PBEsol predicts that a neutral missing Al atom (v<sub>Al</sub>) (next to 6 Al and 5 Pt) in Pt<sub>4</sub>Cu<sub>2</sub>Al<sub>9</sub> intermetallic (space group P-1, triclinic) (relative to the pure elements, supercell of 30 atoms) has a defect formation enthalpy ΔH<sub>f</sub> of 2.4 eV.
WC predicts that a neutral Ti-on-Hf antisite in Hf2Ti3Rh (space group R-3m) (24-atom cell, from the pure elements) (remark: doubtful: it includes the strain energy of another functional's geometry) has a defect formation enthalpy ΔH<sub>f</sub> of 0.4 eV.
HSE06 predicts that a neutral missing Se atom (v<sub>Se</sub>) in a sheet of SiSbSe<sub>3</sub> (relative to the pure elements, supercell of 30 atoms) (remark: doubtful: it includes the strain energy of another functional's geometry) has a defect formation enthalpy ΔH<sub>f</sub> of 1.9 eV.
PBEsol gives a neutral missing C atom (v<sub>C</sub>) (site 3 of 3) in Ti<sub>8</sub>C<sub>4</sub>O<sub>3</sub> (space group C2/m, monoclinic) (relative to the pure elements, supercell of 30 atoms) a defect formation enthalpy ΔH<sub>f</sub> of 1.3 eV.